First-principles data

Within GGA-PBE, GeSiO4 (C2, #5) is found to have an energy of formation of -2.1 eV per atom.